## SiH2/(2×2)-O/Ru(0001) with a quarter monolayer of hcp-site O, coverage 0.99 × 10¹⁴ cm⁻², molecular state
RPBE results
remark: a bond of the surface opens
length of the shortest adsorbate-to-surface Si-Ru bond: 2.42 Å